First-principles data

## Na2Ru(OH)6 [P-3]
r²SCAN+rVV10 results
electric field gradient V$_{zz}$ at H: 3.78 ×10²¹ V/m²
asymmetry parameter of the electric field gradient at H: 0.04
H quadrupolar coupling constant C$_{Q}$ (absolute value): 0.261 MHz
frequency of the uppermost H NQR line: 0.198 MHz

## In$_{3}$Co$_{2}$ [C2/m]
r²SCAN results
C44: 39.5 GPa
C55: 60.4 GPa
C66: 21.3 GPa
C15: 11.7 GPa
C25: -2.3 GPa
C35: -4.8 GPa